Computed values

Compound  System  Functional  Remark  Result
bare TiN(100)  MoCl5 adsorbed on a full inhibitor layer of isopropanol (bound by iPrOH → C3H7O* + ½ H2; 5.0 per nm²), 1.78 nm² cell  r2SCAN+rVV10  not checked against measurements; the adsorbed precursor is ionized, so this holds only at about one per cell  molecular adsorption energy (negative if bound) -2.15 eV
clean tungsten (110) surface  reaction C3H7O* + H2 → iPrOH + H* at a full inhibitor layer of isopropanol (bound by iPrOH → C3H7O* + ½ H2; 4.0 per nm²), 1.48 nm² supercell, gas pressure 10 Pa  transition-state theory on rev-vdW-DF2//r2SCAN+rVV10  r2SCAN+rVV10 missed its lab check on layers' densities and losses; a barrierless path may exist; a higher saddle may lie on the way  log kb (base 10, backward reaction, s⁻¹) at 250 °C 12.7; log10 of the probability of reaction per gas-surface collision at 250 °C -6.2
amorphous HfO₂ surface with an OH density of 6.7 nm⁻²  Hf(NO3)4 adsorbed on a full inhibitor layer of butanethiol (bound by BuSH + OH* → C4H9S* + H2O; 3.3 per nm²), less one molecule per cell,, 1.19 nm² supercell, gas pressure 10 Pa  transition-state theory on optB88-vdW//r2SCAN+rVV10  not checked against measurements; one patch of a glass that a learned potential made; with estimated vibrations  common logarithm of the fraction of sites occupied by the intact molecule at equilibrium at 250 °C, disregarding reactions 0.0
Ru(0001), with a full layer of H in fcc hollows  reaction Hf(MeCp)2Me(OMe) → C14H19HfO* + H* (by C-H scission; Hf(MeCp)2Me(OMe) = methoxo(methyl)bis(methylcyclopentadienyl)hafnium), 1.01 nm² cell, gas at 10 Pa  transition-state theory on rev-vdW-DF2//r2SCAN+rVV10  this method missed its lab check on sticking probabilities; another reaction may be faster; assumes that the H is carried off; crowded by its periodic images  log10 of the net turnover frequency in s⁻¹ at 150 °C, neglecting competing reactions -11.4; log10 of the net turnover frequency in s⁻¹ at 250 °C, neglecting competing reactions -9.6; log10 of the net turnover frequency in s⁻¹ at 350 °C, neglecting competing reactions -8.4; log10 of the net turnover frequency in s⁻¹ at 450 °C, neglecting competing reactions -7.4
(101)-oriented α-cristobalite SiO₂ capped with 4.9 Cl atoms per nm² of surface  reaction Cl* + MoOCl4 → MoOCl5* (bound by one of its O in the place of that Cl), 1.63 nm² supercell, gas pressure 10 Pa  transition-state theory on r2SCAN+rVV10  this method missed its lab check on sticking probabilities; with estimated vibrations  activation energy for reaction out of the adsorbed state from the Arrhenius equation at 250 °C 1.39 eV; log10 of the frequency factor for reaction of the adsorbed molecule in s⁻¹ at 250 °C 11.4; log10 of the rate constant from the adsorbed state in s⁻¹ at 250 °C -2.0; log kb (base 10, backward reaction, s⁻¹) at 250 °C 1.6; base-10 logarithm of the per-site forward rate in s⁻¹ at 250 °C, assuming no reverse reaction -11.0